Computed values

rev-vdW-DF2 run on ThBrCl (space group P2₁/m), 2D sheet, N = 2 layers finished: work function = 4.84 eV
r2SCAN+rVV10 run on Sc₂Hf₂Co₃ (space group R3̄m), (0001) slab, t_film = 14.0 Å finished: work function = 3.02 eV
r2SCAN meta-GGA run on CoAl₁₂ (space group Im3̄), (001) slab, t_film = 7.4 Å finished: work function = 4.06 eV
DFT (PBEsol) run on L10 FeNi (space group P4/mmm), (110) slab, t_film = 5.2 Å finished: work function = 4.77 eV